| Formula | Space group | System | Method | Remark | Result |
|---|---|---|---|---|---|
| hydroxylated monoclinic HfO2(-111), with 2.3 terminal OH and 2.3 bridging OH per nm² | - | B atom (bonded to 3 C, and to O of the surface) of intact adsorbed BMe3, coverage 0.76 per nm² | HSE06 ΔSCF on r2SCAN+rVV10 geometries | not checked against measurements | core-level B 1s binding-energy shift (relative to B bonded to 3 C in gaseous BMe3) -2.44 eV |
| quartz (silica) | P3_221 | Sn-Hf pair (Sn_{Si}–Hf_{Si}), spin-1/2 center with charge -1 and roughly C1 symmetry | r2SCAN on HSE06 geometries | a lower, rearranged state exists | summed spin population Σρ(Hf) 0.00 electrons; summed spin population Σρ(O) 0.53 electrons; summed spin population Σρ(Si) 0.01 electrons; summed spin population Σρ(Sn) 0.45 electrons |